hybrid DFT (HSE06) gives HfWGaC [P-3m1] an average DOS within approximately ±0.2 eV of the Fermi level of 0.285 states/eV per atom.